{"formula": "LaGaSe₂", "sg": "Pmc2₁", "xc": "HISS", "elastic-constant Debye temperature T_D [K]": 291.4}
{"formula": "K₂LiGaF₆", "sg": "Fm3̄m", "xc": "optPBE-vdW", "volume [Å³ per atom]": 13}
{"formula": "4H-carborundum", "case": "+3% shear strain between [0001] and [1-100]", "experiment": "unstrained SiC (4H, P63mc): band gap = 3.3 eV", "xc": "DFT-PBEsol", "computed energy gap [eV]": 2.0}
{"formula": "In₂Al₂As₃Sb", "sg": "R3m", "case": "+2% uniaxial strain along [1-100]", "xc": "DFT (r2SCAN)", "E_strained − E_unstrained [meV/atom]": 2.785, "σ_uniaxial (tensile > 0) [GPa]": 1.673}